Computed values

| crystal | space group | functional | result |
|---|---|---|---|
| Pt3LaGe | P4mm | r2SCAN | plasma frequency 4.40 eV; rms Fermi velocity 4.77 ×10⁵ m/s; resistivity times mean free path 13.7 ×10⁻¹⁶ Ω m²; lowest plasma frequency 3.92 eV; highest plasma frequency 5.23 eV; resistivity times mean free path along best axis 10.7 ×10⁻¹⁶ Ω m² |
| W2RuIr | Pmma | r2SCAN | colour CIELAB (L*) 81; colour CIELAB (a*) 0.00; colour CIELAB (b*) -3; colour CIELAB (C*) 3 |
| Ru3YB2 | P6/mmm | r2SCAN | electrons per atom (filled shells, Y 4d) 1.9; band centre from the Fermi level (filled shells, Y 4d) -2.33 eV; electrons per atom (filled shells, Ru 4d) 7.2; band centre from the Fermi level (filled shells, Ru 4d) -2.62 eV; electrons per atom (filled shells, B 2p) 2.4; band centre from the Fermi level (filled shells, B 2p) -3.86 eV |
| FeTi2O10P2 | P21/c | r²SCAN+U | magnetisation 0.27 T |
| In4Ti8BN3 | P-3m1 | r2SCAN | permittivity at 633 nm (ε1) 3.5; permittivity at 633 nm (ε2) 20 |
| NiCo5Ti4 | P4/mmm | r2SCAN | bulk modulus 166 GPa |
| TaSbSe4 | C2/m | r²SCAN+rVV10 | permittivity at 633 nm (ε1) 2.9; permittivity at 633 nm (ε2) 8.3 |
| Sc2HfCu4Ge4 | Immm | r2SCAN | states at the Fermi level 0.25 per eV per atom |
| Sn2AgLa2 | P4/mbm | r2SCAN | interband ε2 (3 eV) 13; interband ε2 (5 eV) 7.8 |
| AuMnCs2Cl6 | I4/mmm | r²SCAN+U+rVV10 | magnetisation 0.17 T |
| CuNi3 | P63/mmc | r2SCAN | interband ε2 (3 eV) 9.4; interband ε2 (5 eV) 4.9 |
| AlZn2Ag | Pmmm | r2SCAN | computed band gap 0.00 eV |
| VAsO2Br | P21/m | r²SCAN+U | nearest neighbours (As–O) 1.83 Å; nearest neighbours (V–O) 2.17 Å; nearest neighbours (V–Br) 2.71 Å |
| MnFrHP3O10 | C2 | r²SCAN+U shifted to the HSE06 gap | onset of direct absorption at 1 per μm 3.22 eV; computed onset above band gap 0.37 eV; onset of direct absorption at 10 per μm 6.55 eV; direct absorption at 589 nm 0.00 per μm; efficiency of an ideal solar cell 0.5 μm thick by direct absorption 2.3 % |
| NbEu2Li3N4 | C2/c | r2SCAN | other spins edge below the valence band top 2.38 eV; other spins edge above the conduction band bottom 0.32 eV |
| Cd4SeF6 | R-3m | r2SCAN | mean Bader basin volume (Cd) 14.7 Å³; mean Bader basin volume (Se) 26.4 Å³; mean Bader basin volume (F) 13.0 Å³ |
| MnAgTe3 | R-3 | r²SCAN+rVV10 | mean Bader basin volume (Ag) 20.6 Å³; mean Bader basin volume (Mn) 12.3 Å³; mean Bader basin volume (Te) 32.8 Å³ |
| Sn2Ga2Au7Ca | Cmmm | r2SCAN | formation energy -0.22 eV per atom |
| Al3Ag4MgSr2 | P-4m2 | r2SCAN | colour CIELAB (L*) 88; colour CIELAB (a*) 1; colour CIELAB (b*) 5; colour CIELAB (C*) 6 |
| Pd9NiTi2 | P4/mmm | r2SCAN | quadrupole coupling size (Ni) 9.26 MHz; highest NQR line (Ni) 5.07 MHz |
| CaCrO5As | C2/c | r²SCAN+U | electron density of states mass 2.1 m_e; effective density of conduction states at 300 K 7.8e+19 per cm³; distance to the next conduction band of its spin 0.08 eV; hole mass 3.7 m_e; hole density of states mass 9.5 m_e; effective density of valence states at 300 K 7.4e+20 per cm³ |
| Ca2MgAl2 | Immm | r2SCAN | permittivity at 633 nm (ε1) -11; permittivity at 633 nm (ε2) 11 |
| Co2CrSi | Fm-3m | HSE06 | computed gap of one spin 2.88 eV |
| Cu3Pd4Te | Fmmm | r2SCAN | interband ε2 (3 eV) 11; interband ε2 (5 eV) 6.1 |